| Compound | Case | Theory | Remark | Bond length O-Si [Å] | Bond length O-S (to the adsorbate) [Å] |
|---|---|---|---|---|---|
| α-cristobalite SiO2(101) with 4.9 Q³ silanols/nm² | surface O atom (bonded to Si, and to S of the adsorbate; 1.2 Å below the adsorbate-free surface's top heavy atom) beside adsorbed atomic S, surface concentration Γ = 0.61 nm⁻² | r²SCAN+rVV10 | at best metastable, as a reacted form is lower; a bond of the surface opens | 1.63 | 1.67 |